First-principles data

[PBEsol] ordered KBa0.5Sr0.5Sb in P-4m2 (remark: doubtful): static relative permittivity = 10
[r2SCAN] MoSnO4 in P213, -1.5% biaxial strain parallel to (001): static relative permittivity = 17
[SG4] Al2GeS in I-42d: static relative permittivity = 14
[r2SCAN] chalcopyrite zinc germanium phosphide in I-42d, -0.5% biaxial strain parallel to (001): static relative permittivity = 12; vs observed: unstrained ZnGeP2 (chalcopyrite, I-42d): static permittivity 11.48
[PBEsol] CaNiF6 in R-3, [1-100] axis strained by +4.5%, remaining dimensions unchanged: static relative permittivity = 6
[PBEsol] RbMgSb in P4/nmm (remark: doubtful): static relative permittivity = 12
[r2SCAN] Sr2OI2 in Ibam, +1% biaxial strain parallel to (100): static relative permittivity = 10
[PBEsol] Li3BrCl2 in Imm2: static relative permittivity = 5